Calculated properties

Task: estimate the r²SCAN result for the (001) surface of Sr3Zr2O7 (I4/mmm).
Answer: surface energy σ 0.9 J/m2

Task: estimate the r²SCAN result for the (101) face of MgLiNaCl4 (Imma).
Answer: surface energy σ 0.2 J/m2

Q: What does r2SCAN+rVV10 give for the (104) face of Sn2Tl2Rb (I4/mmm)?
A: The surface energy σ is 0.5 J/m2.

Q: What does r²SCAN give for the (411) surface of Sm3Au3Bi4 (I-43d) (remark: may be polar)?
A: The surface energy σ is 0.9 J/m2.

Q: What does r²SCAN give for the (331) face of Sn2Ca6NF (Fm-3m) (remark: may be polar)?
A: The surface energy σ is 0.9 J/m2.

Task: estimate the r²SCAN result for the (112) face of GaHf4Si (P4/mcc).
Answer: surface energy σ 2.2 J/m2

Task: estimate the r²SCAN result for the (112) face of Ga7AgCa2 (P-4m2).
Answer: surface energy σ 0.8 J/m2

Q: What does r²SCAN give for the (11-21) face of GaCdSm (P-62m)?
A: The surface energy σ is 1.1 J/m2.